With GFN1-xTB (tight binding), we obtain for a neutral selenium vacancy defect (site 2 of 8) in trigonal TaNbW2Se8 in No. 156 (supercell size: 36 atoms) an average DOS within approximately ±0.4 eV of the Fermi level of 0.565 states/eV per atom.

Calculations on monoclinic GaAlP2(001) in No. 10 (d_slab = 6.5 Å) with DFT (r2SCAN) yield an E_vac − E_VBM of 5.7 eV.

With DFT (PBEsol), we obtain for the (010) surface of Cs2Al2P2S in C2/m (7.9 Å film) a surface formation energy of 0.5 J m⁻².

With PET-OMAD-S (machine-learned potential), we obtain for Sc4Zr2Al2SiC in I4/mmm a transverse elastic wave velocity in the polycrystal of 3.754 km/s and a Debye temperature from elastic constants of 453.8 K.

Calculations on a neutral titanium vacancy defect (site 2 of 2) in orthorhombic Ti3Rh2NiGaAl2 in No. 38 (supercell size: 27 atoms) with r2SCAN+rVV10 yield an average DOS within approximately ±0.4 eV of the Fermi level of 0.597 states/eV per atom.

Calculations on a neutral tin vacancy defect (site 2 of 4) in tetragonal MgLa2Sn9 in No. 123 (24-atom simulation cell, with respect to the elemental phases) with hybrid DFT (HSE06) (remark: doubtful: it includes the strain energy of another functional's geometry) yield an E_form of 1.0 eV.

With DFT (r2SCAN), we obtain for tetragonal CuCd2GaS4 in No. 121 an average volume per atom of 22 Å^3/atom.

With PET-OMat-S (machine-learned potential), we obtain for tetragonal Mg2Pd5PtB in No. 107 an average volume per atom of 15 Å^3/atom.